Computed values

r²SCAN predicts that hexagonal WC (P-6m2, hexagonal) (WC-type structure, in shear on (11-22) along [-1-123], other stresses relaxed) has a separation of the tungsten–carbon neighbours most extended by the load when sheared to 0% strain of 2.199 Å, a separation of the tungsten–carbon neighbours most extended by the load when sheared to 1.4% strain of 2.198 Å, a separation of the tungsten–carbon neighbours most extended by the load when sheared to 3.5% strain of 2.198 Å, a separation of the tungsten–carbon neighbours most extended by the load when sheared to 7% strain of 2.201 Å, a separation of the tungsten–carbon neighbours most extended by the load when sheared to 10.5% strain of 2.210 Å and a separation of the tungsten–carbon neighbours most extended by the load when sheared to 14% strain of 2.223 Å.